{"compound": "MgO(100)/CaO2H2(0001) heterointerface", "method": "r²SCAN+rVV10 with HSE06 band edges", "valence band offset of MgO with respect to CaO2H2 [eV]": 0.609, "conduction band offset of MgO with respect to CaO2H2 [eV]": 1.16}